- moissanite-6H (silicon carbide), +1.6% uniaxial strain along [0001]: PET-OMAD-S (machine-learned potential) mean lattice thermal conductivity at 300 K 327.0 W/(m K), lattice thermal conductivity across the c axis at 300 K 369.8 W/(m K), lattice thermal conductivity along the c axis at 300 K 241.3 W/(m K), mean lattice thermal conductivity at 300 K with a single isotope of each element 368.0 W/(m K); vs experiment: SiC (6H, P63mc): thermal conductivity = 4.9 W/(cm K), or 490 W/(m K) (single crystal, in the basal plane, 300 K, n-type, N impurity 1e17 per cm3, longitudinal heat flow); unstrained SiC (6H, P63mc): thermal conductivity = 5 W/(cm K), thermal conductivity = 273 W/(m K) (single crystal, along c, 300 K, semi-insulating)
- rock-salt lithium fluoride: PET-MAD-S 1.6 (machine-learned potential) mean lattice thermal conductivity at 300 K 14.05 W/(m K), mean lattice thermal conductivity at 300 K with a single isotope of each element 14.14 W/(m K); vs experiment: thermal conductivity = 11.3 W/(m K) (300 K)
- rock-salt BaSe [Fm-3m]: PET-MAD-S 1.6 (machine-learned potential) mean lattice thermal conductivity at 300 K 9.258 W/(m K), mean lattice thermal conductivity at 300 K with a single isotope of each element 9.519 W/(m K)
- ordered Al0.5Ga0.5P [P-4m2, No. 115]: PET-OMAD-S (machine-learned potential) mean lattice thermal conductivity at 300 K 41.98 W/(m K), lattice thermal conductivity across the c axis at 300 K 44.50 W/(m K), lattice thermal conductivity along the c axis at 300 K 36.95 W/(m K), mean lattice thermal conductivity at 300 K with a single isotope of each element 42.92 W/(m K)
- BaMg2Sb2 [P-3m1], at 3 GPa: PET-OMat-S (machine-learned potential) mean lattice thermal conductivity at 300 K 6.933 W/(m K), lattice thermal conductivity across the c axis at 300 K 6.779 W/(m K), lattice thermal conductivity along the c axis at 300 K 7.239 W/(m K), mean lattice thermal conductivity at 300 K with a single isotope of each element 7.056 W/(m K)
- wurtzite gallium nitride: PET-MAD-S 1.6 (machine-learned potential) mean lattice thermal conductivity at 300 K 215.2 W/(m K), lattice thermal conductivity across the c axis at 300 K 214.8 W/(m K), lattice thermal conductivity along the c axis at 300 K 216.1 W/(m K), mean lattice thermal conductivity at 300 K with a single isotope of each element 291.9 W/(m K); vs experiment: thermal conductivity = 2 W/(cm K) (approximate), thermal conductivity = 2 W/(cm K) (single crystal, 1e+18 carriers per cm³, in the basal plane, 298 K, n-type, laser flash), thermal conductivity = 200 W/(m K) (along c)
- As2 Ca1 Mg2 [P-3m1, No. 164]: PET-OMAD-S (machine-learned potential) mean lattice thermal conductivity at 300 K 5.284 W/(m K), lattice thermal conductivity across the c axis at 300 K 5.547 W/(m K), lattice thermal conductivity along the c axis at 300 K 4.758 W/(m K), mean lattice thermal conductivity at 300 K with a single isotope of each element 5.335 W/(m K)
- rock-salt sodium chloride, at 4 GPa: PBEsol (remark: doubtful) mean lattice thermal conductivity at 300 K 11.33 W/(m K), mean lattice thermal conductivity at 300 K with a single isotope of each element 11.60 W/(m K); vs experiment: NaCl (Fm-3m) at ambient pressure: thermal conductivity = 6.49 W/(m K) (289 K)